Simulation summary

- a-InGaZnO₄ (cooling rate 3 K/ps), Ga atom (bonded to 4 O at 1.81 to 1.92 Å) (the higher in coupling of 2 such), quenched, defect-free, sample ID 2: LAK on r2SCAN geometries (remark: such values missed their lab check; a learned potential made the glass) ⁷¹Ga quadrupole coupling constant (C_Q) 27.4 MHz
- reaction step from MoO₂Br₂* and AlH₃* to AlH₃Br* and MoO₂Br* on the Mo(110) facet: harmonic transition-state theory on rev-vdW-DF2 (remark: this method missed its lab check on barriers; the path may rise further; only an estimate, as no saddle converged) log10 of the forward rate coefficient in s⁻¹ per surface site at 200 °C, for unit coverages of the reactants 3.6, log10 of the forward rate coefficient in s⁻¹ per surface site at 300 °C, for unit coverages of the reactants 5.1, log10 of the forward rate coefficient in s⁻¹ per surface site at 400 °C, for unit coverages of the reactants 6.1
- diamond cubic Si in Fd-3m, Ge on Si's site next to Se on Si's site, charge 0, atom: Ge with 3 Si at 2.36 to 2.37 Å and 1 Se at 2.68 Å, part of the defect: r2SCAN ΔSCF (remark: such values missed their lab check; one k-point can split like atoms by about 0.3 eV; less sure, as charge may have moved towards the hole) Ge 2p core-level binding energy shift relative to substitutional Ge on the Si site in charge state 0 -0.17 eV, final-state component of the Ge 2p CLS (vs. Ge_Si with q = 0) -0.50 eV
- sixth transition state in the aqueous cleavage of the Si-N bond of Si(NH2)2F-NHSiH3 (a cluster model of silicon nitride) by H2O2 (keeping its O-O bond), 3 further explicit waters, etchant at 1 mol/L, associative path; at this point: H transfer: ωB97M-V/SMD//B3LYP-D4 Wiberg bond order between the central Si and the leaving N 0.52, intrinsic atomic orbital partial charge on the central silicon atom 1.78 e, partial charge on the leaving nitrogen from intrinsic atomic orbital analysis -1.03 e